Computed values

In substituting for Sb in tetradymite-type Sb2SeTe2 in R-3m (1 in 14) was studied in r2SCAN+D3(BJ), where its substitution energy E_sub equals -0.77 eV.
Cu-site B in CuSiO3 (copper metasilicate) in No. 51 (1 in 8) was studied in rVV10 (remark: not the ground state), where its substitution energy E_sub equals -0.41 eV.
Within DFT-LDA, In substituting for B (In_B) in CuBO2 in I-42d (1-in-10 replacement) (remark: doubtful: it includes the strain energy of another functional's geometry) is found to have a substitution energy E_sub of 3.63 eV.
Bi substituting for Nb (Bi_Nb) in ilmenite-type NbLiO3 (1-in-8 replacement) was studied in DFT-LDA (remark: doubtful: it includes the strain energy of another functional's geometry), where its substitution energy E_sub equals 8.18 eV.
Within DFT (PBEsol), Cr substituting for Mn in Sr2MnTe2F2 in P-4m2 (1 in 4) is found to have a substitution energy E_sub of 0.96 eV.
Cd substituting for In in InGa3P4 in Amm2 (1 in 4) was studied in DFT (PBEsol), where its substitution energy E_sub equals 0.95 eV.
Within DFT (PBEsol), Bi substituting for P (Bi_P) (site 4 of 8) in ordered Ta0.375Nb0.625P in Cm (1-in-16 replacement) is found to have a substitution energy E_sub of 4.08 eV.
Within hybrid DFT (HSE06), Ag substituting for Zn (Ag_Zn) (next to 4 Ca and 4 La) in Zn3La2Ca in P4/mmm (1-in-12 replacement) is found to have a substitution energy E_sub of -0.07 eV.
Sc substituting for Ti (Sc_Ti) (next to 3 In, 8 Pd and 3 Ti) in InPd3Ti2 in P-3m1 (1-in-12 replacement) was studied in PET-MAD-S 1.6 (machine-learned potential), where its substitution energy E_sub equals -0.85 eV.
Within DFT (PBEsol), Ga substituting for Co in Mn7Co in Fm-3m (1 in 4) (remark: doubtful) is found to have a substitution energy E_sub of -0.08 eV.
Cd substituting for Mg (Cd_Mg) in InIr2Mg in Fm-3m (1-in-8 replacement) was studied in optB86b-vdW (remark: doubtful: it includes the strain energy of another functional's geometry), where its substitution energy E_sub equals 1.33 eV.
Within PET-MAD-S 1.6 (machine-learned potential), As substituting for P (site 3 of 5) in Mo8P5 in Pm (1 in 10) is found to have a substitution energy E_sub of 1.18 eV.
Ge substituting for Al (Ge_Al) in Al6Sr4O12S in I-43m (1-in-12 replacement) was studied in DFT-LDA (remark: doubtful: it includes the strain energy of another functional's geometry), where its substitution energy E_sub equals 6.01 eV.
Within hybrid DFT (HSE06), Rb substituting for Sr (Rb_Sr) in TiZrSr2O6 in C2/m (1-in-6 replacement) (remark: doubtful: it includes the strain energy of another functional's geometry) is found to have a substitution energy E_sub of 5.83 eV.
Te substituting for As (Te_As) (site 4 of 5) in AlGa7P3As5 in Cm (1-in-10 replacement) was studied in MACE-MPA-0 (machine-learned potential), where its substitution energy E_sub equals 0.28 eV.
Within PET-OMat-S (machine-learned potential), Mg substituting for Mo (Mg_Mo) in beta-MoB2 (1-in-8 replacement) is found to have a substitution energy E_sub of 1.92 eV.